Computed values

PBE gives PtNi₃Al₄ [R3, #146] a mass per unit volume of 7.608 g/cc, a mean nearest-neighbour distance of 2.448 Å, a unit-cell edge length a of 6.651 Å, a length of lattice vector c of 8.188 Å and an average nearest-neighbor distance at the 13-coordinate Al site of 2.704 Å.

r²SCAN gives InAlO3 [R3c] a lowest optical-branch frequency at the BZ center (negative for an imaginary mode) of 150.9 cm⁻¹.

GFN1-xTB (tight binding) predicts that SnGe₂ [P3̄m1, #164] has a volume of 27.0 Å3/atom.

HSE06@PBE gives LaYAl₂O₆ [R32, #155] (+2% uniaxial strain along [0001]) a calculated band gap of 6.45 eV.

SevenNet-0 (machine-learned potential) predicts that Ru₆BSi₂ [P6̄2m, #189] has a bulk modulus B0 of 213 GPa.

WC gives 2H-SiC [P63mc] (-2.25% uniaxial strain along [11-20], other dimensions held) a calculated band gap of 1.92 eV. In experiments on unstrained SiC (2H, P63mc), the band gap is 3.2 eV.

SevenNet-0 (machine-learned potential) gives RuCo₂NiSi₈ [C2/m, #12] a ΔEf of -0.44 eV/atom.

r²SCAN gives Pt₂NCl [P4̄m2, #115] a ΔEf of 0.26 eV/atom.

HSE06 gives ordered LaI₁.₅Br₁.₅ [P6̄, #174] a calculated band gap of 3.78 eV.

PBE0@PBE predicts that a two-dimensional crystal of ordered AlSe₀.₅S₀.₅ has a calculated band gap of 3.49 eV.

PBEsol predicts that Fe₃Co₈Pd [P2/m, #10] (-1% biaxial strain in the (010) plane) has a magnetic moment of 1.72 μB/atom.

PBE gives Fe₃GaO₆ [R3, #146] a direction-averaged hole mass mh (harmonic mean) of 1.799 m_0 and a largest on-site spin moment of 3.780 μB.

PBEsol predicts that ordered Sc₀.₅Al₀.₅N [P4/mmm, #123] (+2% uniaxial strain along [100], other dimensions held) (remark: without LO-TO splitting) has an ω_max(Γ) of 626 cm⁻¹.

PBE predicts that VNbO₄ [Cmmm, #65] has a mean density of states in a window of roughly ±0.2 eV centred on EF of 0.547 states/eV per atom, an electron spin polarization in an energy window around EF of 84.32 % and a largest on-site spin moment of 1.595 μB.

WC gives alpha-tin(II) oxide a mean density of states in a window of roughly ±0.2 eV centred on EF of 0.041 states/eV per atom.

PBEsol gives SrMgSe₂ [R3̄m, #166] a conduction-band effective mass of 0.40 m_0.